Computed values

According to HSE06, VPt3 (P63/mmc) has a calculated band gap of 0.00 eV.
At the PBEsol level, the (0001) surface of TiCo3 (P63/mmc) (18.5 Å film) shows a calculated band gap of 0.00 eV.
At the HSE06 level, AgIrAu10 (P-1) shows a calculated band gap of 0.00 eV.
According to GW (G0W0@r²SCAN), a two-dimensional structure of ordered GeSe0.5Te0.5 (Pmc21) (layer count 3) (remark: doubtful: the cells may differ in a second way, such as a distortion that only some of them made, so their differences needn't come from the stated change) has a calculated band gap of 0.56 eV.